[HSE] (100) In2GaPSb2 surface [I-4m2], film thickness 4.4 Å: ionization energy = 5.07 eV
[GGA-PBEsol] Tl2PtCl4Br2 [I4/mmm], (101) surface, 11.4 Å film: ionization energy = 6.53 eV
[r²SCAN] LaCN2F [P21/m], (110) surface, 12.6 Å film: ionization energy = 5.50 eV
[rVV10] PtSe2Br2 [C2/m], ultrathin sheet, 1-layer slab: ionization energy = 6.11 eV
[DFT-LDA] TlAu3O6 [C2/m], ultrathin sheet, 1-layer slab: ionization energy = 6.73 eV
[r²SCAN] (11-20) AlBAs2 surface [R3m], film thickness 7.3 Å: ionization energy = 5.38 eV
[r²SCAN] Sn2S3Te, ultrathin sheet (remark: doubtful): ionization energy = 5.87 eV
[r²SCAN] ZnO2 [Pa-3], (110) surface, 8.6 Å film: ionization energy = 5.69 eV
[GGA-PBEsol] Pb3SnSe2Te2 [Cm], (010) surface, 11.0 Å film: ionization energy = 4.45 eV
[vdW-DF2] AgInS2 [Pna21], (100) surface, 14.0 Å film: ionization energy = 6.03 eV
[r²SCAN+rVV10] (001) SrMoO4 surface [P21/c], film thickness 7.0 Å: ionization energy = 7.56 eV
[WC] Al2PAs, (110) thin film, thickness t ≈ 8 Å: ionization energy = 5.58 eV
[HISS] Bi2S2Se, neutral missing Se atom in a sheet, cell size N_atoms = 35: ionization energy = 5.85 eV
[DFT-LDA] (11-20) InB2P2As surface [P3m1], film thickness 7.0 Å: ionization energy = 5.21 eV
[mTASK] Lu2O3 [R-3c], (0001) surface, 9.8 Å film: ionization energy = 2.87 eV
[HSE03] (11-20) LaAuSn surface [P63mc], film thickness 4.8 Å: ionization energy = 3.63 eV
[r²SCAN] YFBr2 [Immm], ultrathin sheet, 3 ML: ionization energy = 7.79 eV
[HSE] (100) PtSnS surface [Pca21], film thickness 6.1 Å: ionization energy = 5.93 eV
[HSE] (110) Fr2TlAlF6 surface [Fm-3m], film thickness 6.4 Å: ionization energy = 7.51 eV
[HLE17] (100) Cs2CdAsH surface [P21/m], film thickness 21.7 Å: ionization energy = 2.68 eV
[HSE] (100) Cs2PbCl2At2 surface [I4/mmm], film thickness 8.5 Å: ionization energy = 5.45 eV
[r²SCAN+SOC] (110) HgZnSeTe surface [Pmn21], film thickness 7.7 Å: ionization energy = 5.57 eV
[GGA-PBEsol] (110) Cs2MnCl6 surface [Fm-3m], film thickness 14.3 Å: ionization energy = 6.77 eV
[HSE12] SrBiO2Br [P21/m], (010) surface, 6.4 Å film (remark: doubtful: the cell's symmetry or starting geometry may have kept it from a lower structure): ionization energy = 6.08 eV